Computed values

Crystal  Space group  System  Method  Result
PbMg2O4  Imma  -  HSE  calculated least direct gap 2.54 eV
Y3ScO6  R-3  -  HSE  calculated band gap 6.22 eV
Ba2GaSe3  Cmce  -  r²SCAN  net magnetic moment 0.00 μB/atom
Sr2YAlO5  P4_2/mnm  -  r²SCAN  net magnetic moment 0.00 μB/atom
ordered ZnTe0.5Se0.5  R3m  -  r²SCAN+rVV10  volume 25.2 Å³/atom
K3BN2  P2_1/c  no spin  r²SCAN  density 2.23 g/cm³; cohesive energy 3.62 eV/atom
NbIn5Al  Cmcm  -  r²SCAN  volume 23.5 Å³/atom
CaBe4CN2  P4/mmm  -  diffusion Monte Carlo on cohesion (with LDA's fixed nodes)  cohesive energy by diffusion Monte Carlo 4.95 eV per atom